Computed values

- Sr₂MgGe₂O₇ melilite: a learned potential, harmonic, on a structure that the potential relaxed and DFT didn't lowest Γ-point optical phonon frequency from a machine-learned potential (negative if imaginary) 67 cm^-1, highest zone-centre mode wavenumber from an ML force field neglecting LO/TO splitting 890 cm^-1, phonon ω_min over cell-doubling q (ML potential, < 0 if imaginary) 43 cm^-1, most negative phonon frequency (MLIP, 0 if no imaginary modes) 0 cm^-1, highest phonon wavenumber calculated with a machine-learning force field 901 cm^-1, mean phonon frequency ⟨ω⟩ (MLIP) 369 cm^-1
- Mn (space group Im3̄m, cubic): r2SCAN meta-GGA net spin moment 0.0 Bohr magnetons per atom